DFT results

We ran r²SCAN+rVV10 on the (010) surface of Tl2Sn2S5 (space group C2/c) and found that its surface energy per unit area is 0.3 J m⁻².
When a (100)-oriented Ce2Rh4Pt2B surface (space group I4/mmm, No. 139) is calculated with r²SCAN, the vacuum work function is 3.7 eV.
When a (0001)-oriented surface of tricobalt nitride (Co3N) (space group P6322, No. 182) is calculated with r²SCAN, the vacuum work function is 5.2 eV.
When Cu2HgSiSe2S2 (space group C2, No. 5) is calculated with r²SCAN, the shear elastic modulus is 28 GPa and the Young's modulus E is 74 GPa.
We ran r²SCAN on a (11-20)-oriented Ta2Ni3Ga surface (space group P63/mmc, No. 194) and found that its vacuum work function is 4.6 eV.
We ran r²SCAN on Ca3Ga3N5 (space group P-1) and found that its compression modulus is 110 GPa.
When MgPdTe (space group F-43m) is calculated with the RPA on a second structure type (on r²SCAN's orbitals), the RPA total energy of the ZrBeSi-type polymorph relative to this structure is 288 meV atom⁻¹.
We ran r²SCAN+rVV10 on Te2O3F2 (space group P-1, No. 2) and found that its formation energy from the elements is -1.6 eV per atom.
When Sm2Ru5Ga9 (space group I4/mmm, No. 139) is calculated with r²SCAN, the critical tensile strain ε_c at peak stress is 36 % and the theoretical tensile strength along c is 15.6 GPa.
We ran GGA-PBEsol on rock-salt zirconium mononitride (space group Fm-3m, No. 225) and found that its net magnetic moment μ is 0.0 μB/atom.
When KLiF2 (space group C2/c, No. 15) is calculated with r²SCAN, the shear elastic modulus is 16 GPa and the Young's modulus E is 43 GPa.
When Ba4Bi2O9 (space group P63/mmc) is calculated with G0W0@r²SCAN, the minimum direct gap from r²SCAN-based G₀W₀ is 3.93 eV and the r2SCAN-based G0W0 direct–fundamental gap difference is 0.02 eV.
When hafnium germanate (HfGeO4) (space group I41/amd, No. 141) (temperature: 1200) is calculated with PET-MAD corrected by r²SCAN, by classical dynamics, the mean linear thermal expansion coefficient from 300 to 1200 K by molecular dynamics with a DFT-corrected potential is 5.2 10⁻⁶/K.
We ran r²SCAN on YAgHg2F8 (space group I4/mmm, No. 139) and found that its average volume per atom is 14 Å³ per atom.
We ran PBEsol+DMFT at 600 K with a fixed double counting, paramagnetic on Fe5CoGa2 (space group Pbam) and found that its DMFT gap in the paramagnetic phase is 0.0 eV, its largest single-axis instantaneous local moment from dynamical mean-field theory is 2.38 Bohr magnetons and its largest screened local moment along one axis from paramagnetic DMFT is 1.90 Bohr magnetons.
When Hf2TiO6 (space group P42/mnm) is calculated with r²SCAN, the compression modulus is 229 GPa.